Calculated properties

| Formula | Case | Method | Remark | C_Q(¹⁷O) [MHz] | Quadrupolar asymmetry |
|---|---|---|---|---|---|
| a-InGaZnO4 at a low density of 5.53 g/cm³ | O atom (neighbours Ga at 1.81 Å (which has 4 O), In at 2.11 Å (6 O), In at 2.34 Å (5 O); 3.36 Å from the defect) at an O vacancy (charge +2; the missing O was bonded to 1 Ga and 2 Zn; nearest metals Zn at 2.3 Å, Ga at 2.3 Å, Ga at 3.0 Å, Zn at 3.2 Å and Ga at 3.8 Å) | HSE06 on r2SCAN geometries | such values missed their lab check; a learned potential made the glass; includes a lasting rearrangement of the glass | 5.14 | 0.68 |